| Formula | Symmetry | Method | Volume per atom [A^3/atom] |
|---|---|---|---|
| CaMn3GaGe | P-6m2 | DFT-r2SCAN | 18.1 |